Calculated properties

With DFT-PBE, we obtain for Cr4Zr2Si5 (Ibam) a largest atomic spin magnetic moment of 0.000 μB.
With DFT-r2SCAN, we obtain for NiLaBaO4 (Cmcm) a largest atomic spin magnetic moment of 1.090 μB.